Computed values

| Crystal | Symmetry | Case | Functional | Mean atomic volume [Å³/atom] |
|---|---|---|---|---|
| ordered WSe₁.₂₅Te₀.₇₅ | P3m1 | -1.5% strain applied along the [11̄00] axis | PBE+D3(BJ) | 21.1 |